compound & space group & case & method & result \\
\hline
Mo3TaSe6Te2 & Cm, #8 & - & r2SCAN & density of states within about 0.4 eV of the Fermi level 0.367 states/eV per atom \\
Ge4SSe6Te & P3m1 & on the lattice of Pt4SSe6Te & r2SCAN+SOC & density of states within about 0.4 eV of the Fermi level 0.371 states/eV per atom \\
Al10WTa & P312, #149 & - & PBEsol & density of states within about 0.4 eV of the Fermi level 0.380 states/eV per atom; shear modulus (Hill average) 93.22 GPa; Young's modulus (Hill average) 223.8 GPa; elastic constant C11 237.3 GPa; elastic constant C12 63.50 GPa; elastic constant C13 63.41 GPa \\
Mo3SnS2Te6 & P3m1, #156 & - & HSE06 & density of states within about 0.4 eV of the Fermi level 0.182 states/eV per atom \\
In4B3P3As4 & R3m, #160 & pressurized to 4.5 GPa & TASK & density of states within about 0.4 eV of the Fermi level 0.039 states/eV per atom \\
Sr4In2Hg6Sn3Ge5 & Fmm2 & - & MS1 & density of states within about 0.4 eV of the Fermi level 0.284 states/eV per atom \\
Ti3Te4 & P63/m, #176 & - & r2SCAN & density of states within about 0.4 eV of the Fermi level 0.706 states/eV per atom \\
Al4Pt2NiRh & Imm2, #44 & - & r2SCAN+rVV10+SOC & density of states within about 0.4 eV of the Fermi level 0.409 states/eV per atom \\
TaSiC2 & P3m1, #156 & under biaxial strain of -1.6% in the (0001) plane & r2SCAN & density of states within about 0.4 eV of the Fermi level 0.313 states/eV per atom; energy relative to the unstrained cell 9.092 meV/atom; mean in-plane stress, positive in tension -7.476 GPa \\
TiNbAl6 & Cmme & at 6 GPa & PBEsol & density of states within about 0.4 eV of the Fermi level 0.301 states/eV per atom \\
W4Ta3Mo9 & Pm-3m & +1.6% biaxial strain in the (110) plane & PBEsol & density of states within about 0.4 eV of the Fermi level 0.465 states/eV per atom; energy relative to the unstrained cell 10.12 meV/atom; mean in-plane stress, positive in tension 6.726 GPa \\
Fe7MnB8 & Cm, #8 & - & SCAN+rVV10 & density of states within about 0.4 eV of the Fermi level 0.566 states/eV per atom; spin polarisation near the Fermi level -30.52 %; largest spin moment on one atom 2.198 μB \\
Pt4NbS6Se4 & P3m1, #156 & +0.8% strain applied along the [11-20] axis & PBEsol & density of states within about 0.4 eV of the Fermi level 0.234 states/eV per atom \\
NbFeF6 & Fm-3m, #225 & nonmagnetic calculation & PBEsol & density of states within about 0.4 eV of the Fermi level 1.353 states/eV per atom; energy relative to the ferromagnetic start 1707 meV per Fe atom \\
C26H12Br4GaS14 & P21/m, #11 & under biaxial strain of +0.8% in the (001) plane & r2SCAN+D3(BJ) & density of states within about 0.4 eV of the Fermi level 0.056 states/eV per atom \\
BiSn2Pd8 & C2/m, #12 & uniaxial [100] strain of +1.6%, laterally clamped & BEEF-vdW & density of states within about 0.4 eV of the Fermi level 0.449 states/eV per atom \\
Ti3RuNb2 & P63/mmc, #194 & - & r2SCAN & density of states within about 0.4 eV of the Fermi level 0.761 states/eV per atom; shear modulus (Hill average) 71.63 GPa; Young's modulus (Hill average) 188.2 GPa; elastic constant C11 263.6 GPa; elastic constant C12 98.92 GPa; elastic constant C13 129.6 GPa \\
KBaMo6Se6 & P-6 & - & HSE06 & density of states within about 0.4 eV of the Fermi level 0.198 states/eV per atom \\
ordered Hf0.5Zr1.5PbAs & P3m1, #156 & - & rev-vdW-DF2 & density of states within about 0.4 eV of the Fermi level 0.666 states/eV per atom \\
BiPdGd & P42/mmc, #131 & - & PBEsol & density of states within about 0.4 eV of the Fermi level 2.072 states/eV per atom; spin polarisation near the Fermi level -71.35 %; largest spin moment on one atom 6.829 μB; energy relative to the F-43m order 362.5 meV/atom \\
In8NAs4Sb3 & R3m, #160 & - & r2SCAN & density of states within about 0.4 eV of the Fermi level 0.084 states/eV per atom \\
Zr2HfCu2S8 & C2/m, #12 & - & r2SCAN & density of states within about 0.4 eV of the Fermi level 0.370 states/eV per atom \\
Ge5Si3C6 & Cm & +1% biaxial strain in the (001) plane & GFN1-xTB (tight binding) & density of states within about 0.4 eV of the Fermi level 0.094 states/eV per atom \\
Ga3La & I4/mmm, #139 & - & PBEsol+SOC & density of states within about 0.4 eV of the Fermi level 0.600 states/eV per atom \\